Simulation summary

r²SCAN predicts that RbNa2BiF6 in R3 has a mean Bader charge (Rb) of 0.91 e, a mean Bader charge (Na) of 0.90 e, a mean Bader charge (Bi) of 2.19 e and a mean Bader charge (F) of -0.82 e.

r²SCAN gives VMn2Ga5 in I4/mmm a mean Bader charge (V) of 0.84 e, a mean Bader charge (Mn) of 0.30 e and a mean Bader charge (Ga) of -0.29 e.

r²SCAN predicts that the Ca-Ac-Mg compound CaAcMg2 in #225 has a mean Bader charge (Ca) of 1.24 e, a mean Bader charge (Ac) of 0.60 e and a mean Bader charge (Mg) of -0.92 e.

r²SCAN gives Cr8P5 (chromium phosphide) in #38 a mean Bader charge (Cr) of 0.84 e and a mean Bader charge (P) of -1.34 e.

r²SCAN gives CsRbPtF6 (cesium rubidium platinum fluoride) in #163 a mean Bader charge (Cs) of 0.95 e, a mean Bader charge (Rb) of 0.93 e, a mean Bader charge (Pt) of 2.02 e and a mean Bader charge (F) of -0.65 e.

r²SCAN predicts that Ag6CuS4 (silver copper sulfide) in #5 has a mean Bader charge (Ag) of 0.40 e, a mean Bader charge (Cu) of 0.53 e and a mean Bader charge (S) of -0.73 e.

r²SCAN+rVV10 gives K3NbBr2Cl6 in #12 a mean Bader charge (K) of 0.87 e, a mean Bader charge (Nb) of 2.47 e, a mean Bader charge (Br) of -0.82 e and a mean Bader charge (Cl) of -0.57 e.

r²SCAN+rVV10 gives Ca3BiP (calcium bismuth phosphide) in #62 a mean Bader charge (Ca) of 1.41 e, a mean Bader charge (Bi) of -2.07 e and a mean Bader charge (P) of -2.16 e.

r²SCAN+rVV10 predicts that CsSnBrF2 in Cm has a mean Bader charge (Cs) of 0.88 e, a mean Bader charge (Sn) of 1.46 e, a mean Bader charge (Br) of -0.72 e and a mean Bader charge (F) of -0.81 e.

r²SCAN gives the Ba-Pd-Ag compound Ba6Pd3Ag in #11 a mean Bader charge (Ba) of 1.04 e, a mean Bader charge (Pd) of -1.65 e and a mean Bader charge (Ag) of -1.32 e.

r²SCAN gives Fe3S4 in P-1 a mean Bader charge (Fe) of 0.99 e and a mean Bader charge (S) of -0.74 e.

r²SCAN predicts that the Sc-Ir-Ag compound Sc4Ir2Ag in #166 has a mean Bader charge (Sc) of 1.54 e, a mean Bader charge (Ir) of -2.61 e and a mean Bader charge (Ag) of -0.95 e.

r²SCAN gives the Y-Ti-Pt-Ga compound Y2TiPt4Ga3 in #115 a mean Bader charge (Y) of 1.82 e, a mean Bader charge (Ti) of 1.45 e, a mean Bader charge (Pt) of -1.48 e and a mean Bader charge (Ga) of 0.28 e.

r²SCAN+rVV10 predicts that SrPb3I2Br6 in #12 has a mean Bader charge (Sr) of 1.59 e, a mean Bader charge (Pb) of 1.15 e, a mean Bader charge (I) of -0.50 e and a mean Bader charge (Br) of -0.67 e.

r²SCAN predicts that CaMgCo2Ge2 (calcium magnesium cobalt germanide) in #164 has a mean Bader charge (Ca) of 1.41 e, a mean Bader charge (Mg) of 1.60 e, a mean Bader charge (Co) of -0.54 e and a mean Bader charge (Ge) of -0.96 e.

r²SCAN+U predicts that LuTiO3 in Cc has a mean Bader charge (Lu) of 2.21 e, a mean Bader charge (Ti) of 1.94 e and a mean Bader charge (O) of -1.38 e.